Formula	Symmetry	System	Method	Result	measured
strontium copper germanide SrCuGe	P-6m2	-	r²SCAN	calculated density 5.31 g/cm^3; formation energy with respect to competing phases 18 meV/atom; crystal binding energy relative to isolated atoms 3.65 eV/atom; DOS at the Fermi level 0.58 per eV per atom	-
KTaOF₄	Immm	-	r²SCAN, of the electrons alone, at long wavelengths	refraction index 1.505; refractive index anisotropy (Δn) 0.288	-
tin antimonide	P-3m1	-	r²SCAN+rVV10	ω_max(Γ) without LO-TO splitting 144 cm^-1	-
hafnium arsenide Hf₈As₇	Fm-3m	-	a learned potential, on a structure that the potential relaxed and DFT didn't	equilibrium volume V_0 from ML force field relaxation only (no DFT relaxation) 20.10 Å^3/atom; MLFF formation energy E_form of the MLFF-optimised structure without DFT re-optimisation -0.967 eV/atom; ML-potential decomposition energy (negative if stable, structure relaxed by the potential and not by DFT) 178 meV/atom	-
KCaI3	Pnma	-	r²SCAN+rVV10	effective hole mass m_h* along the direction of largest mass 3.08 m₀; energy separation to the next band at the valence band maximum 0.03 eV; closest approach in energy of the next band to the lowest conduction band in the vicinity of the CBM 0.00 eV; minimum energy spacing between the highest and second-highest valence bands near the band edge 0.00 eV; absolute CBM offset between spin channels 0.00 eV; energy separation between the VBM and the opposite-spin valence band edge 0.00 eV	-
manganese scandium chromium selenide MnScCrSe₄	P2/m	-	r²SCAN	enthalpy of formation -1.18 eV/atom	-
lithium copper silicide LiCu₂Si	Fm-3m	-	r²SCAN	calculated bandgap 0.00 eV	-
LiMgCl3	Imm2	-	r²SCAN+rVV10	atomic volume 19.9 Å^3/atom	-
gudmundite (FeSbS)	-	temperature: 300, grain: 50	Boltzmann equation in PET-MAD (on a structure that the potential relaxed and DFT didn't)	cutoff MFP giving half of the total lattice thermal conductivity at room temperature by the BTE with a machine-learned force field 105.2 nm; orientationally averaged lattice thermal conductivity κ_lat with grain-boundary scattering (d = 50 nm, T = 300 K, ML potential, BTE) 6.3 W/(m·K)	-
ottemannite (ditin trisulfide)	-	-	HSE06	calculated bandgap 1.44 eV	band gap = 1.09 eV
cubic CuIr₂S₄	-	-	r²SCAN	electrical resistivity due to phonon scattering at room temperature in the direction of highest conductivity, calculated with r²SCAN 144.42 micro-ohm cm; maximum-to-minimum directional resistivity ratio from the r²SCAN functional 1; phonon-limited resistivity at 77 K from the Ziman formula (r2SCAN) 23.46 micro-ohm cm; temperature coefficient of the phonon-limited resistivity at room temperature 0.371 % per K; r2SCAN Drude scattering time τ at room temperature 6.6 fs; r2SCAN plasma frequency 2.27 eV	-
palladium platinum phosphide Pd₆Pt₉P₂	R-3	-	r²SCAN	spectral bandwidth of optical hyperbolicity 0.00 eV; chroma C* 7; CIE L* 83; a* 0.00; yellowness (b*) 7; lowest plasma energy E_p over electric-field directions 2.52 eV	-
LaMgCd2	Fm-3m	-	r²SCAN	calculated density 6.30 g/cm^3; formation energy with respect to competing phases -31 meV/atom; crystal binding energy relative to isolated atoms 2.32 eV/atom; DOS at the Fermi level 0.40 per eV per atom	-
HfWB4	Immm	-	PBEsol	net spin moment 0.00 μB/atom	-
bismuth orthoniobate	P-1	-	r²SCAN	modulus of rigidity 49 GPa; elastic modulus (E) 123 GPa	-
NH₄BF₄	F-43m	-	r²SCAN+rVV10	calculated density 1.49 g/cm^3; formation energy with respect to competing phases 90 meV/atom; crystal binding energy relative to isolated atoms 4.22 eV/atom	NH4BF4 (Pnma): density = 1.85 g/cm³